Calculated properties

VAl3 in I4/mmm, D022 structure, in tension along [100], other stresses relaxed | r2SCAN (remark: run without spin, though a magnetic state lies lower at the highest stress; past the first instability in r2SCAN) | stored elastic energy at 13.8% elongation: 147.3 meV per atom | stored elastic energy at 15% elongation: 170.5 meV per atom | stored elastic energy at 15.6% elongation: 181.8 meV per atom | stored elastic energy at 16.2% elongation: 192.4 meV per atom | stored elastic energy at 17.5% elongation: 188.7 meV per atom
SiC in P6<sub>3</sub>mc, hexagonal, 6H polytype, in shear on (0001) along [1-100], other stresses relaxed | r2SCAN | strain energy at 1.4% shear strain: 1.1 meV per atom | strain energy at 3.5% shear strain: 6.9 meV per atom | strain energy at 7% shear strain: 27.4 meV per atom | strain energy at 10.5% shear strain: 60.9 meV per atom | strain energy at 14% shear strain: 106.3 meV per atom | strain energy at 17.5% shear strain: 162.3 meV per atom
TiN in Fm-3m, cubic, ordered alloy formed by replacing 1 out of every 8 Ti atoms with Zr, neutral Ti7ZrN8 cell of symmetry Fm-3m, in tension along [100], other stresses relaxed | r2SCAN | stored elastic energy at 1% elongation: 1.6 meV per atom | stored elastic energy at 2.5% elongation: 9.4 meV per atom | stored elastic energy at 5% elongation: 34.4 meV per atom | stored elastic energy at 7.5% elongation: 70.5 meV per atom | stored elastic energy at 10% elongation: 114.0 meV per atom | stored elastic energy at 12.5% elongation: 161.4 meV per atom
GeTe in R3m, rhombohedral, polar rhombohedral structure, in biaxial tension in (0001), equal strains in the plane, free along its normal | r2SCAN (remark: past the first instability in r2SCAN) | energy relative to the unstrained crystal at 15% in-plane biaxial strain: 265.6 meV per atom | energy relative to the unstrained crystal at 16% in-plane biaxial strain: 291.8 meV per atom